DFT results

RhPtNi₂Cu₄ intermetallic in Fmm2
functional: PET-OMat-S (machine-learned potential)
polycrystalline transverse sound velocity: 2.382 km s⁻¹
Debye characteristic temperature from elastic data: 343.7 K

Sr₂SnO₂SeS in Cm
functional: HSE
calculated E_g^dir: 3.104 eV

Au₂Ni₄In₂BC in I4/mmm
functional: SevenNet-l3i5 (machine-learned potential)
average volume per atom: 14.0 Å³ per atom

rubidium sodium cadmium sulfide (RbNaCdS₂) in I4̄m2
functional: M06-SX
calculated E_g^dir: 2.650 eV

ScHf3N4 in Cmmm, on the lattice of ScTi3N4
functional: r²SCAN
electron-phonon coupling strength λ: 0.492
electronic mean free path ℓ at 300 K: 10.23 nm

Ag₂CdSiSeTe₃ in Cm, -2.4% biaxial strain in the (100) plane
functional: PET-OMat-S (machine-learned potential)
strain energy per atom: 7.542 meV per atom
⟨σ_∥⟩ (tension positive): -1.615 GPa

V₂GeN in P6₃/mmc, on the lattice of Ti2GeN
functional: GGA-PBEsol
remark: without LO-TO splitting
ω_max(Γ): 567 cm^-1

Y₂ZnIn intermetallic in Fm3̄m, +1.5% biaxial strain in the (110) plane, other dimensions held
functional: r²SCAN
remark: without LO-TO splitting
ω_max(Γ): 149 cm^-1

Sr3BaS4 in Pm-3m
functional: GGA-PBEsol
average volume per atom: 28.0 Å³ per atom

Rh₂CuAl₉ intermetallic in P3̄m1
functional: r2SCAN+SOC
average volume per atom: 14.4 Å³ per atom

CsCl-type VRu, -1% biaxial strain in the (111) plane
functional: HISS
calculated energy gap: 0.00 eV
expt.: unstrained VRu (CsCl type, Pm-3m): band gap 0 eV (a metal, no gap)

Nb3Ti2Mo4 in P-3m1
functional: GGA-PBEsol
average volume per atom: 16.0 Å³ per atom